## MgO [Fm-3m], (001) surface, 10.5 Å film
DFT-PBEsol results
electron affinity: 1.6 eV
measured: MgO (Fm-3m): electron affinity = 1 eV

## PtAs2 (platinum diarsenide) [#12], (001) face, 16.6 Å thick film
DFT-PBEsol results
work function: 4.7 eV

## In3Ga2P3As2 [Imm2], (010) surface, 8.1 Å film
DFT (LDA) results
calculated direct band gap: 1.002 eV

## hcp Sc [P63/mmc], (0001) surface, 15.3 Å film
DFT-PBEsol results
DOS near E_F (about ±0.2 eV): 2.400 states/eV per atom

## InGaAl2N4 [P-42m], neutral In vacancy, 32-atom cell, from the pure elements
DFT-PBEsol results
energy of formation: 6.0 eV

## Ir1 Sn2 [#225], platinum incorporated on the iridium sublattice, 25% Pt-doped
DFT (r2SCAN) results
remark: doubtful
DOS near E_F (about ±0.4 eV): 0.307 states/eV per atom

## YPaO4 [I41/amd], (110) surface, 7.5 Å film
DFT (r2SCAN) results
electron affinity: 1.8 eV

## rock salt titanium mononitride, (001) face, 14.7 Å thick film
DFT-PBEsol results
work function: 2.9 eV
measured: TiN (Fm-3m): work function = 3.9 eV (device electrode)